Task: estimate the r2SCAN result for an O atom (bonded to 1 In, 1 Ga and 1 Zn; 2.59 Å from the defect) at interstitial H (charge -1; as H on metal; nearest metals In at 1.9 Å, In at 2.1 Å, Ga at 3.1 Å, Ga at 3.1 Å and Zn at 3.4 Å) in low-density a-InGaZnO4 model with ρ = 5.24 g·cm⁻³ (remark: such values missed their lab check; a learned potential made the glass; usually not the lowest form at this charge).
Answer: nuclear quadrupole coupling constant C_Q of ¹⁷O 5.30 MHz and quadrupolar asymmetry parameter η_Q 0.25